DFT results

a-InGaZnO4 cooled at a rate of 270 × 10¹² K/s, Zn atom (bonded to 3 O; to 4 O without the defect; 2.53 Å from the defect) at an O vacancy (charge 0; the missing O was bonded to 1 In, 1 Ga and 2 Zn; nearest metals Ga at 1.5 Å, In at 1.9 Å, Zn at 2.2 Å, Zn at 2.5 Å and In at 3.5 Å) by DFT-r2SCAN (remark: not checked against measurements; a learned potential made the glass; with the core hole its sign may differ) => initial-state Zn 1s core-level binding energy shift relative to the Zn average in the defect-free film 0.96 eV, Zn 1s binding energy shift in the initial-state approximation, relative to the same atom without the defect 0.63 eV